{"formula": "gas-phase dissociation NiH(acac) → Ni(acac) + H", "case": "acac: acetylacetonato", "xc": "ωB97M-V//ωB97X-D3(BJ)", "remark": "not checked against measurements", "ΔE_diss(0 K) [eV]": 2.37}
{"formula": "amorphous SiO2 surface bearing 4.1 OH groups per nm²", "case": "reaction [C2H3O2]* + WCl5 → Cl* + [C2H3O2]WCl4 at a full inhibitor layer of acetic acid (bound by AcOH + OH* → C2H3O2* + H2O; 3.4 per nm²), at a gas pressure of 10 Pa, in a 1.45 nm² simulation cell", "xc": "transition-state theory on optB88-vdW//r2SCAN+rVV10", "remark": "not checked against measurements; one patch of a glass that a learned potential made; the slab has a lower form; with estimated vibrations", "Arrhenius activation energy for desorption of the gaseous product at 400 °C [eV]": 1.04, "log10 of the desorption rate constant of the gaseous product in s⁻¹ at 400 °C": 10.3}
{"formula": "amorphous InGaZnO4 of low density (5.24 g/cm³)", "case": "O atom (bonded to 1 In and 2 Ga; 3.34 Å from the defect) at an O vacancy (charge 0; the missing O was bonded to 2 Ga and 1 Zn; nearest metals Zn at 1.5 Å, Ga at 1.5 Å, Ga at 2.6 Å, In at 3.3 Å and In at 3.8 Å)", "xc": "HSE06 on r2SCAN geometries", "remark": "such values missed their lab check; a learned potential made the glass; includes a lasting rearrangement of the glass", "NQCC C_Q for ¹⁷O [MHz]": 4.04}
{"formula": "the reaction H2* → 2 H* on Ru(10-15) precovered with 5.9 C2H5 per nm²", "case": "1.35 nm² cell", "xc": "harmonic transition-state theory on rev-vdW-DF2", "remark": "this method missed its lab check on clean surfaces' barriers; the layer rearranges into a lower form than its reference; the barrier may be too high, as the path starts above the reactants' lowest state; counts from the reactant's rearranged layer; the top may be too high, as its layer is in a higher form than the reactant's; the search may have missed a lower arrangement of the layer", "log10(k_rev/s⁻¹) at 300 °C, per site at unit coverages": 0.4}